First-principles data

half-Heusler LiMgP (F-43m) by PBEsol's harmonic phonons, and in part a learned potential's expansion of a structure that it relaxed and DFT didn't → band gap zero-point renormalisation (ZPR) -85 meV, change in the energy gap at room temperature from its clamped-nuclei value -121 meV, dE_g/dT near 300 K -0.222 meV/K